compound, symmetry, case, functional, remark, result
NaCl-type SrO, -, F on the O site, DD-RSH-CAM, -, transition level above valence band (+1/0) 6.36 eV; transition level below conduction band (+1/0) 0.02 eV
monoclinic Bi2Sr2O5, No. 11, "(001) facet, Bi termination above 2 O, from the bulk band edges", HSE06, -, ionization energy 5.23 eV
zircon-type CrYO4, -, "(101) facet, Y termination above 2 O", r²SCAN, -, surface energy 1.02 J/m2
hexagonal AuK5P2, No. 194, H in an interstitial position, r2SCAN+rVV10 with HSE06 band edges, further charges may be stable, transition level above valence band (+1/-1) 0.63 eV; transition level below conduction band (+1/-1) 0.59 eV